Simulation summary

HSE gives an O vacancy near the amorphous SiO₂/β-Ga₂O₃(-201) interface (site with 3 Ga nearest neighbours, 3.8 Å into β-Ga₂O₃ from interface 2) (remark: one site in one model; a metastable level; this method missed its lab check) a +1/0 CTL referenced to the VBM of amorphous SiO₂ of 2.70 eV and a trap depth below the conduction band of amorphous SiO₂, +1/0 transition of 4.77 eV.
HSE gives near-interface N_O in an a-SiO₂/a-InGaZnO₄ stack (site with 1 Ga and 2 In neighbors in amorphous InGaZnO₄, 1.3 Å away from interface 1) (remark: one site in one model; a metastable level; the glass itself may hold the carrier; includes a wider rearrangement of the stack; not converged with the cell's size; this method missed its lab check) a +2/+1 CTL referenced to the VBM of amorphous SiO₂ of 2.32 eV and a trap depth below the conduction band of amorphous SiO₂, +2/+1 transition of 5.15 eV.
HSE predicts that an extra hydrogen atom in an interstitial position near the SiO₂/SiC(1-100) boundary (4H polytype) (1.8 Å into the 4H-SiC from interface 2, bonded to 1 Si at charge +1, bonded to 1 Si at charge -1) (remark: one site in one model; includes a wider rearrangement of the stack; involves a charge that breaks a bond of the interface's own; the defect moves or rebonds away from this site; this method missed its lab check) has a 0/-1 CTL referenced to the VBM of amorphous SiO₂ of 4.53 eV and a trap depth below the conduction band of amorphous SiO₂, 0/-1 transition of 2.95 eV.
HSE gives C on Hf's site near the interface of amorphous HfO2 on amorphous SiO2 (0.1 Å into the amorphous SiO2 from interface 2, at a site bonded to 7 O) (remark: one site in one model; a metastable level; includes a wider rearrangement of the stack; not converged with the cell's size; this method missed its lab check) a 0/-1 CTL referenced to the VBM of amorphous SiO₂ of 5.14 eV, a trap depth below the conduction band of amorphous SiO₂, 0/-1 transition of 2.33 eV, a -1/-2 CTL referenced to the VBM of amorphous HfO₂ of 2.79 eV, a trap depth below the conduction band of amorphous HfO₂, -1/-2 transition of 2.77 eV, a -1/-2 CTL referenced to the VBM of amorphous SiO₂ of 3.25 eV and a trap depth below the conduction band of amorphous SiO₂, -1/-2 transition of 4.22 eV.
HSE predicts that interstitial O near the interface of SiO2 on Si0.5Ge0.5(001) strained to Si (0.8 Å into the Si0.5Ge0.5 from interface 2, bonded to 2 Si at charge 0, bonded to 2 Si at charge -2) (remark: one site in one model; one charge is only metastable; its rebonding leaves an atom further out short of a bond; not converged with the cell's size; its depth differs with its charge; this method missed its lab check) has a 0/-2 CTL referenced to the VBM of amorphous SiO₂ of 6.37 eV and a trap depth below the conduction band of amorphous SiO₂, 0/-2 transition of 1.10 eV.